Calculated properties

* adsorbed Ge monomer on TiN(111) precovered with one monolayer of O in the positions of the next N atoms: rev-vdW-DF2 (remark: the same calculation in r2SCAN+rVV10 missed its lab check on barriers; an idealized termination) minimum activation energy for surface diffusion by hopping 0.245 eV
* a single Os adatom on Hf(0001): RPBE (remark: the same calculation in r2SCAN+rVV10 missed its lab check on barriers; the slab's magnetism may be an artefact) minimum activation energy for surface diffusion by hopping 0.293 eV
* one Ag adatom on the Ta(110) surface biaxially compressed by 3%: DFT-PBEsol (remark: not checked against measurements) minimum activation energy for surface diffusion by hopping 0.273 eV
* single N adatom on one-layer MoSe<sub>2</sub>: DFT-PBEsol (remark: the same calculation in r2SCAN+rVV10 missed its lab check on barriers; the adatom is metastable, as it's lower once it enters or rearranges the surface; it may sink or react before it hops) minimum activation energy for surface diffusion by hopping 1.534 eV